Simulation summary

* Si, Te_Si-Zn_Si associate, charge +1, spin 1/2, about Cs symmetry, nucleus: Zn with 3 Si at 2.32 to 2.39 Å and 1 Te at 2.69 Å, part of the defect, 2.39 Å from the atom with the most spin: PBEsol on HSE06 geometries (remark: probably depends on the cell's size; the sign means little, as η is near 1) ⁶⁷Zn quadrupolar coupling constant C_Q -31.7 MHz
* GaP, Zn_Ga-H_i associate, charge -1, spin 1/2, about Cs symmetry, nucleus: Zn with 4 P at 2.33 to 2.42 Å and 1 H at 2.44 Å, part of the defect, 3.89 Å from the atom with the most spin: HSE06 (remark: this charge is never the stable one) ⁶⁷Zn quadrupolar coupling constant C_Q 12.5 MHz, asymmetry of the EFG tensor 0.41, Voronoi spin population of the atom 0.034 electrons, integrated s spin density inside the atomic PAW sphere 0.008 electrons, local p-channel spin population (PAW-sphere projection) 0.011 electrons, integrated d spin density inside the atomic PAW sphere 0.002 electrons
* ZnO, point defect Rh_Zn, charge +2, spin 1/2, about Cs symmetry, nucleus: Zn with 4 O at 1.94 to 2.06 Å, 3.42 Å from the atom with the most spin, mean of 2 alike: PBEsol on HSE06 geometries ⁶⁷Zn quadrupolar coupling constant C_Q 21.6 MHz, Voronoi spin population of the atom 0.008 electrons
* zircon-type HfSiO4, point defect Zn_Hf, charge -1, spin 1/2, about Cs symmetry, nucleus: Zn with 6 O at 2.06 to 2.26 Å, part of the defect, 2.7 Å from the atom with the most spin: DD-PBE0 on HSE06 geometries (remark: this charge is never the stable one) ⁶⁷Zn quadrupolar coupling constant C_Q 16.0 MHz, Voronoi spin population of the atom 0.001 electrons